First-principles data

Q: What does DFT (PBE) give for Si_Al (site 2 of 4) in YGaAl4N6 [Cm, #8] (1 of 8 replaced)?
A: The energy of substitution is 2.58 eV.

Task: estimate the optB88-vdW result for Ta substituting for Nb in NbSnS2Se2 [P3m1] (1 in 4).
Answer: energy of substitution -0.09 eV

Task: estimate the DFT (PBE) result for W_Nb in NbAs [I4_1md, #109] (1 of 18 replaced) (remark: doubtful: it includes the strain energy of another functional's geometry).
Answer: energy of substitution 1.57 eV

Q: What does DFT (PBEsol) give for Ge_In in InBSb2 [P-4m2, #115] (1 of 8 replaced)?
A: The energy of substitution is 0.38 eV.

Task: estimate the DFT (PBEsol) result for Ga_Ge in WGeSi [I4mm, #107] (1 of 9 replaced).
Answer: energy of substitution -0.11 eV

Task: estimate the SevenNet-l3i5 (machine-learned potential) result for Sn substituting for Sc in ScIn2AlO6 [R3] (1 in 4).
Answer: energy of substitution 5.39 eV

Task: estimate the PBE+D3(BJ) result for In_Mo (next to 4 S and 2 Se) in ordered MoS1.5Se0.5 [P-1, #2] (1 of 8 replaced).
Answer: energy of substitution 5.24 eV

Q: What does DFT-LDA give for P_Te (site 3 of 4) in hexagonal GeSb4Te7 [P-3m1, #164] (1 of 21 replaced)?
A: The energy of substitution is 0.92 eV.

Q: What does DFT (PBE) give for Ca_Y (site 1 of 2) in ordered Y2Hf0.5Zr0.5O5 [Amm2, #38] (1 of 8 replaced)?
A: The energy of substitution is 4.01 eV.

Task: estimate the DFT (PBEsol) result for Br_S in a sheet of MoS2 (1 of 24 replaced).
Answer: energy of substitution 1.65 eV

Q: What does r2SCAN meta-GGA give for Hf_K in KIn4 [I4/mmm, #139] (1 of 5 replaced) (remark: doubtful: it includes the strain energy of another functional's geometry)?
A: The energy of substitution is 2.83 eV.

Q: What does DFT-LDA give for Al_Ge in Ge2As2Te5 [P-3m1, #164] (1 of 8 replaced) (remark: doubtful: it includes the strain energy of another functional's geometry)?
A: The energy of substitution is -0.38 eV.

Q: What does PET-OMat-S+D3(BJ) (machine-learned potential) give for Si_Ga (site 3 of 4) in Ga6As5Sb [R3, #146] (1 of 12 replaced)?
A: The energy of substitution is 1.13 eV.

Q: What does DFT (PBEsol) give for B_Si in Ge5Si [P3m1, #156] (1 of 4 replaced) (remark: doubtful: it includes the strain energy of another functional's geometry)?
A: The energy of substitution is 0.96 eV.

Q: What does DFT (PBE) give for C substituting for P in pyrite-type SiP2 [Pa-3] (1 in 16) (remark: doubtful: it includes the strain energy of another functional's geometry)?
A: The energy of substitution is 1.94 eV.

Task: estimate the DFT (PBE) result for Si_Ga (site 4 of 4) in ordered GaP0.25As0.75 [R3m, #160] (-0.5% (0001) biaxial strain ({111} of the parent cubic lattice), 1 out of 16 replaced) (remark: doubtful).
Answer: energy of substitution 1.15 eV

Task: estimate the DFT (PBE) result for Pb substituting for In in CuAu-ordered InGaP2 [P-4m2] (1 in 8).
Answer: energy of substitution 1.61 eV

Task: estimate the DFT-LDA result for Al_Ga (site 2 of 4) in ordered GaTe0.25Se0.75 [P3m1, #156] (1 of 16 replaced) (remark: doubtful: it includes the strain energy of another functional's geometry).
Answer: energy of substitution -0.09 eV

Task: estimate the DFT (PBE) result for Sb_Te in t-Te (1 of 27 replaced) (remark: doubtful).
Answer: energy of substitution 0.07 eV

Q: What does DFT (PBEsol) give for N_O in 3R-CuInO2 (1 of 14 replaced)?
A: The energy of substitution is 3.70 eV.

Task: estimate the SCAN result for Hf_Te in Cs2TeI6 [Fm-3m, #225] (1 of 4 replaced) (remark: doubtful: it includes the strain energy of another functional's geometry).
Answer: energy of substitution -4.16 eV

Task: estimate the r2SCAN meta-GGA result for In substituting for Pb in PbSn2SSe2 [P3m1] (1 in 4) (remark: doubtful).
Answer: energy of substitution 0.43 eV

Q: What does SevenNet-l3i5 (machine-learned potential) give for N_O in HfGeO4 [I4_1/a, #88] (1 of 16 replaced)?
A: The energy of substitution is 4.79 eV.

Q: What does DFT (PBEsol) give for Hf_Ti in ordered Zr0.5Ti0.5H [Pmmm, #47] (1 of 8 replaced)?
A: The energy of substitution is -0.08 eV.